Simulation summary

DFT-PBE gives In6As5Sb (Pm) an incompressibility of 46 GPa.
DFT-PBE predicts that gold (Au) has an incompressibility of 140 GPa. When Au (Fm-3m) is measured, the bulk modulus is 180 GPa (fcc).
PET-MAD-S 1.6 (machine-learned potential) gives InGaNAs (Cm) an incompressibility of 88 GPa.
DFT-r2SCAN predicts that nickel germanide (NiGe) (Pm-3m) has an incompressibility of 151 GPa.
DFT (LDA) gives Mg2PI (P3m1) an incompressibility of 29 GPa.
MACE-MPA-0 (machine-learned potential) predicts that Ga3P2Sb (P3m1) (at the lattice parameters of In3P2Sb) has an incompressibility of 14 GPa.
PET-OMAD-S (machine-learned potential) gives Sc2YN3 (I4/mmm) an incompressibility of 182 GPa.
SevenNet-0 (machine-learned potential) gives Ta3V7Ge6 (P-62m) an incompressibility of 177 GPa.